Calculated properties

crystalline SiO2 in the α-cristobalite form, (101) face, with 4.9 F atoms/nm², ligand transfer F* + HI → I* + HF, which hands I to a top Si atom (originally bonded to 3 O and 1 F), lateral cell area of 1.63 nm²; r2SCAN+rVV10; ZPE correction to the activation energy from the adsorbed state: -0.01 eV; zero-point correction to the apparent activation barrier, measured from the separated reactants: 0.01 eV; change in zero-point energy on adsorption, before reaction: 0.02 eV; ΔZPE of reaction (separated reactants → separated products): 0.04 eV
otherwise Cl-passivated Si(001)-(2 × 1) surface, reaction Ge2H6(g) → Ge2H5* + H* (dissociative adsorption) at the two atoms of one dimer (bare Si and bare Si), periodic cell with a 2.36 nm² cross section; r2SCAN+rVV10; ZPE correction to the activation energy relative to the adsorbed state: -0.04 eV; zero-point energy of the transition state relative to that of the isolated reactants: -0.02 eV; ΔZPE_ads (pre-reaction state): 0.02 eV; zero-point correction to the reaction energy (from the separated reactants to the product): 0.06 eV